Calculated properties

Calculations on tetragonal ordered Cs₀.₅Na₀.₅TlBr₄ (space group I-4) with r2SCAN+rVV10 yield a formation energy per atom of -1.01 eV/atom.

Calculations on monoclinic Cu₇Ag (space group C2/m) with r2SCAN meta-GGA yield a formation energy per atom of 0.06 eV/atom.

With r2SCAN meta-GGA, we obtain for Ca2In3Ga2 (space group C2/m) a formation energy per atom of -0.45 eV/atom.

Calculations on monoclinic Ag₂Au₄Ga (space group C2/m) with r2SCAN meta-GGA yield a formation energy per atom of -0.04 eV/atom.

With r2SCAN+rVV10, we obtain for monoclinic Ag₃SAt (space group P2₁) a formation energy per atom of -0.10 eV/atom.

With r2SCAN meta-GGA, we obtain for SrNi4Ge4 (space group I4/m) a formation energy per atom of -0.32 eV/atom.

Calculations on YMn4Si2 (space group P42/mnm) with r2SCAN meta-GGA yield a formation energy per atom of -0.48 eV/atom.

With r2SCAN+U, we obtain for monoclinic CrTa₂O₅N (space group Cm) a formation energy per atom of -2.61 eV/atom.